{"formula": "bromine adatom on free-standing monolayer hexagonal BN", "xc": "DFT-HSE06", "remark": "not checked against measurements", "binding energy of the free neutral atom to the sheet (positive if bound) [eV]": 0.21}
{"formula": "Co(CH2CHCH2)(CO)2(ads) on Co(0001)", "xc": "rev-vdW-DF2", "total net Bader charge summed over the adsorbate atoms [e]": -1.02, "adsorption-induced work function shift Δφ for a surface area of 0.85 nm² per adsorbate [eV]": -0.29, "highest adsorbate normal-mode frequency (harmonic approximation) [cm^-1]": 3084}
{"formula": "amorphous In-Ga-Zn oxide (In:Ga:Zn = 10:1:1)", "case": "In atom (bonded to 6 O; 3.12 Å from the defect) at interstitial H (charge -1; as a hydroxyl; nearest metals In at 2.6 Å, Ga at 2.6 Å, Ga at 2.8 Å, In at 2.8 Å and In at 3.1 Å)", "xc": "DFT-r2SCAN", "remark": "not checked against measurements; a learned potential made the glass; it may ionize in a larger cell; metals trap two of the electrons, and in HSE06 such forms are almost never as stable as charge +1; includes a lasting rearrangement of the glass; without the cell's charged background, about 0.2 eV higher per unit of positive charge; with the core hole its sign may differ", "initial-state indium 1s core-electron binding energy minus its mean value in the film without defects [eV]": -0.13, "In 1s BE shift (initial state only, same atom, defective minus pristine) [eV]": 0.05}
{"formula": "amorphous HfAl2O5", "case": "one He atom, at one cell's lowest site, centred 2.24 Å from the nearest atom of the undisturbed glass, closest contact He to O 2.31 Å, at rest", "xc": "r²SCAN+rVV10", "remark": "a learned potential made the glass", "net atomic charge on He (Bader) [e]": -0.04, "maximum atomic displacement of the glass [angstrom]": 0.15, "energy cost of deforming the glass [eV]": 0.05}
{"formula": "SnO2 (P42/mnm) with F on 2.08% of the O sites (1.1×10²¹ cm⁻³)", "case": "periodic array of neutral dopants, at the undoped r2SCAN lattice, no spin-orbit coupling", "xc": "HSE06 on r²SCAN geometries", "remark": "not checked against measurements", "Fermi velocity relative to that of the undoped band, corrected for supercell zone folding": 1.01, "band-unfolding weight on the Fermi surface [%]": 98, "fluorine admixture in the band at the Fermi energy [%]": 0.8, "Fermi-surface band character from the original atom on the dopant site, before substitution [%]": 0.9}
{"formula": "WSi2", "sg": "I4/mmm, No. 139", "case": "boron trapped by the silicon vacancy", "xc": "RPBE on rescaled r²SCAN geometries", "remark": "not checked against measurements", "log₁₀(N_vac/N_host) for a trapped B fraction of 0.5 at T = 100 °C": -42.9, "log₁₀(N_vac/N_host) for a trapped B fraction of 0.5 at T = 400 °C": -24.2, "log₁₀(N_vac/N_host) for a trapped B fraction of 0.5 at T = 800 °C": -15.6}
{"formula": "uncovered (0001) face of ruthenium", "case": "surface Ru atom (bonded to H and 9 Ru, and to C and Si of the adsorbate; 0.1 Å above the adsorbate-free surface's top heavy atom) beside reacted SiMe3Cl (split into C3H9Si (on Ru) and Cl (on Ru)), coverage = 0.99/nm2", "xc": "PBEsol ΔSCF on r²SCAN+rVV10 geometries", "remark": "its lab check passed, but had no case like this; other products may be lower", "Ru 3d5/2 BE (vs. EF, one-point calibration to experiment) [eV]": 279.73, "Ru 3d5/2 relative binding energy (substrate line set to zero) [eV]": -0.26}
{"formula": "amorphous In-Ga-Zn oxide (In:Ga:Zn = 3:1:1)", "case": "Ga atom (bonded to 4 O at 1.83 to 1.86 Å), defect-free, quenched sample 2", "xc": "r²SCAN with semicore states", "remark": "such values missed their lab check; a learned potential made the glass", "quadrupole interaction constant C_Q of the ⁷¹Ga nucleus [MHz]": 16.9}
{"formula": "amorphous In-Ga oxide (In:Ga = 3:1)", "case": "O atom (bonded to 4 In; 2.91 Å from the defect) at an O vacancy holding two H (charge +2; as one H on metal and a hydroxyl; the missing O was bonded to 2 In and 2 Ga; nearest metals Ga at 2.0 Å, In at 2.2 Å, Ga at 2.2 Å, In at 2.7 Å and Ga at 3.4 Å)", "xc": "HSE06 on r²SCAN geometries", "remark": "such values missed their lab check; a learned potential made the glass", "electric quadrupole coupling constant C_Q of the O-17 nucleus [MHz]": 1.29}
{"formula": "Ge", "sg": "Fd-3m, No. 227", "case": "pure shear stress on the (110) plane in the [1-10] direction", "xc": "DFT-PBEsol", "remark": "the same calculation in r2SCAN missed its lab check", "ideal shear strength (ISS) taken as the first peak in true stress [GPa]": 5.43}
{"formula": "Si", "sg": "Fd-3m, No. 227", "case": "iron replacing silicon at the Frank partial dislocation bordering an inserted extra plane, Burgers vector 1/3⟨111⟩, line along ⟨110⟩, fault plane (111), core structure: 5/7 ring, with every atom fourfold, one defect per 15.4 Å of line", "xc": "dielectric-dependent r²SCAN hybrid on r²SCAN geometries", "remark": "the same calculation in r2SCAN missed its lab check", "binding energy to the dislocation (positive = attractive) for a mid-gap Fermi level, charge state 0 at the core and -1 in the bulk [eV]": 1.55}
{"formula": "N(CH3)2(a) + N2H4(a) → HN(CH3)2(a) + NH2NH(a) on a Mo(321) surface", "xc": "RPBE//rev-vdW-DF2", "remark": "not checked against measurements", "reaction energy with each species adsorbed separately [eV]": 0.06}
{"formula": "clean (110) facet of W", "case": "tricarbonyl(trimethylenemethane)ruthenium adsorbed on a full inhibitor layer of aniline (bound by aniline → C6H6N* + ½ H2; 2.0 per nm²), less one molecule per cell,, in-plane cell area 1.48 nm², pressure of the gas 10 Pa", "xc": "transition-state theory on rev-vdW-DF2//r²SCAN+rVV10", "remark": "not checked against measurements; the adsorbed molecule has taken so much charge that it has all but reacted; with estimated vibrations", "log10 of the equilibrium site occupancy (fraction of sites) by the intact molecule at 250 °C, neglecting reactions": 0.0}
{"formula": "unsupported (101) nanosheet comprising 3 cationic layers of t-HfO2 (P42/nmc)", "case": "Miller indices referred to a 3.6 × 3.6 × 5.2 Å cell, 4 H2O adsorbed per 45 Å² surface cell on each side", "xc": "HSE06 on r²SCAN+rVV10 geometries", "remark": "not checked against measurements; it may have no barrier to the lower form; only metastable", "total energy referenced to the bulk monoclinic (P21/c) crystal and isolated H2O molecules at T = 0 K [meV per cation]": 65.8}
{"formula": "SiF3* → SiF2* + F* on the Si-terminated TaSi2(10-12) surface", "xc": "rev-vdW-DF2", "remark": "not checked against measurements", "reaction energy with each species adsorbed separately [eV]": 0.42}
{"formula": "BH3(ads) on Rh(211)", "xc": "rev-vdW-DF2", "remark": "this method missed its lab check", "chemisorption or physisorption energy (negative if bound) [eV]": -2.74}